DFT results

When B2NP in Pmc21 (+1.2% biaxial strain in the (001) plane) is calculated with r2SCAN, the strain energy per atom is 4.602 meV per atom and the average in-plane normal stress (+ tensile, − compressive) is 7.279 GPa.
When rock-salt InN (+0.5% uniaxial strain along [111]) is calculated with GFN1-xTB (tight binding), the strain energy per atom is 0.180 meV per atom and the uniaxial tensile stress (negative in compression) is 0.676 GPa.
When Cu2ZnSnS4 in I-4 (+1.2% biaxial strain in the (001) plane) is calculated with PBEsol, the strain energy per atom is 1.473 meV per atom and the average in-plane normal stress (+ tensile, − compressive) is 1.005 GPa.
When tetra-auricupride (AuCu) (-2.4% uniaxial strain along [001], other dimensions held) is calculated with PET-OMat-S (machine-learned potential), the strain energy per atom is 4.128 meV per atom and the uniaxial tensile stress (negative in compression) is -3.796 GPa.